- α-LiAlO<sub>2</sub>, (11-20) slab, thickness t = 8.4 Å: GGA-PBEsol average distance from each atom to its closest neighbor 1.876 angstrom, vertical distance between the film's topmost and bottommost nuclei 7.030 angstrom, shortest interatomic distance 1.764 angstrom
- hexagonal AlVC<sub>2</sub> [P6<sub>3</sub>mc, no. 186], (10-10) slab, thickness t = 14.2 Å: GGA-PBEsol average distance from each atom to its closest neighbor 1.916 angstrom, vertical distance between the film's topmost and bottommost nuclei 12.92 angstrom, shortest interatomic distance 1.835 angstrom
- trigonal CdHgTe<sub>2</sub> [P3m1, no. 156], (11-20) slab, thickness t = 6.9 Å: GGA-PBEsol average distance from each atom to its closest neighbor 2.762 angstrom, vertical distance between the film's topmost and bottommost nuclei 4.960 angstrom, shortest interatomic distance 2.742 angstrom
- orthorhombic W<sub>3</sub>MoSi<sub>8</sub> [Immm, no. 71], (010) slab, thickness t = 3.9 Å: GGA-PBE average distance from each atom to its closest neighbor 2.515 angstrom, vertical distance between the film's topmost and bottommost nuclei 2.492 angstrom, shortest interatomic distance 2.462 angstrom
- monoclinic Sn<sub>2</sub>PtS<sub>3</sub>Se<sub>3</sub> [Cm, no. 8], atomically thin sheet, 2 layers thick: rVV10 average distance from each atom to its closest neighbor 2.570 angstrom, vertical height h between the lowest and highest atoms 9.061 angstrom, mean spacing of neighbouring layers 5.793 angstrom
- Y4InN5 [Immm], (010) surface, 4.8 Å film: GGA-PBEsol average distance from each atom to its closest neighbor 2.266 angstrom, vertical distance between the film's topmost and bottommost nuclei 2.897 angstrom, shortest interatomic distance 2.243 angstrom
- trigonal K<sub>2</sub>PtC<sub>2</sub> [P-3m1, no. 164], (11-20) slab, thickness t = 7.6 Å: r²SCAN average distance from each atom to its closest neighbor 2.033 angstrom, vertical distance between the film's topmost and bottommost nuclei 5.067 angstrom, shortest interatomic distance 1.269 angstrom
- orthorhombic Ni<sub>3</sub>Sb [Pmmn, no. 59], (100) slab, thickness t = 6.4 Å: GGA-PBE average distance from each atom to its closest neighbor 2.572 angstrom, vertical distance between the film's topmost and bottommost nuclei 4.532 angstrom, shortest interatomic distance 2.546 angstrom